First-principles data

## CF₄(ads) on clean Co(0001), molecular adsorption, coverage 1.19 nm⁻²
r2SCAN+rVV10 results
deformation energy of the surface: 0.00 eV
molecular deformation energy on adsorption: 0.00 eV
interaction energy of the deformed adsorbate and surface: -0.22 eV
dispersion component of the adsorption energy from the nonlocal correlation functional: -0.18 eV
ΔZPE_ads: 0.01 eV
highest harmonic wavenumber of the adsorbate: 1245 cm-1

## interstitial H near the a-SiO₂/a-InGaZnO₄ interface, d = 0.3 Å from interface 2 into a-SiO₂, bonding: 1 O (q = +1), 1 In + 1 Zn (q = -1)
HISS results
remark: one site in one model; one charge is only metastable; its depth differs with its charge; the same calculation in HSE06 missed its lab check
thermodynamic charge-state transition energy (+1/-1) measured from the valence band top of amorphous InGaZnO₄: 3.94 eV

## MoCl₃ adsorbed on Si-terminated t-MoSi₂(112)
detailed balance with unit sticking on r2SCAN+rVV10//rev-vdW-DF2 results
remark: the same calculation in rev-vdW-DF2 missed its lab check on binding energies; some starts fell apart, so it may be short-lived
log10 of the thermal desorption rate constant k_des in s⁻¹ at 200 °C: -31.9
log10 of the thermal desorption rate constant k_des in s⁻¹ at 300 °C: -23.2
log10 of the thermal desorption rate constant k_des in s⁻¹ at 400 °C: -17.1

## amorphous HfO2 with 6.7 OH per nm², tetrakis(dimethylamido)hafnium adsorbed on a full inhibitor layer of butylphosphonic acid (bound by BuPO3H2 + OH* → PC4H10O3* + H2O; 3.3 per nm²), 1.19 nm² cell, gas at 10 Pa
transition-state theory on ωB97M-V//r2SCAN+rVV10 results
remark: not checked against measurements; one patch of a glass that a learned potential made; with estimated vibrations
log10 of the equilibrium fractional coverage of the molecular (non-dissociated) precursor state at 250 °C, ignoring its reactions: -7.7